O-deficient site (V_O) with 2 H added, close to the a-SiO2/a-InGaZnO4 interface, at a depth of 6.4 Å in amorphous InGaZnO4 from interface 1 / HISS (remark: one site in one model; shallow levels aren't counted; the passivant doesn't stay bonded at the defect; includes a wider rearrangement of the stack; its depth differs with its charge) / stable charge with the Fermi level at the VBM of amorphous InGaZnO4: 4 e / stable charge with the Fermi level at the CBM of amorphous InGaZnO4: 2 e